Calculated properties

a free-standing (-111) film of 6 cation layers cut from monoclinic (P21/c) ZrO2, with 2 H2O taken up on each face, doped with 2 La for Zr and 1 O vacancy per 44 Å² cell, dopants in the middle layers by r2SCAN+rVV10 (remark: not checked against measurements) => mean effective co-ordination number of lanthanum 6.55, average bond length around lanthanum 2.409 Å, mean QTAIM charge of La 2.13 e, shortest La–La distance 3.66 Å, minimum La–oxygen vacancy separation 1.65 Å, mean bond-vector change far from the dopant atoms 0.06 Å